First-principles data

PBE predicts that a (0001) slab of Cd<sub>2</sub>SrP<sub>2</sub> (film thickness ~15 Å, plane indexed on the ordered lattice, Zn replacing the outermost Cd atoms) has an E<sub>vac</sub> − E<sub>VBM</sub> of 4.94 eV.
PBEsol0 gives a free-standing 2D crystal of dibismuth tritelluride (Bi<sub>2</sub>Te<sub>3</sub>) (#166) (1 monolayer) an E<sub>vac</sub> − E<sub>VBM</sub> of 6.11 eV. Measurements on Bi2Te3 (R-3m) find an ionisation energy of 5.3 eV (photoemission threshold).